Simulation summary

* Sr$_{5}$Mg$_{4}$Ag (P4/mmm): r2SCAN volume per atom 35.3 A^3/atom
* CsCuS$_{3}$ (C2/c): r2SCAN r2SCAN-calculated gap in the absence of spin-orbit effects 1.11 eV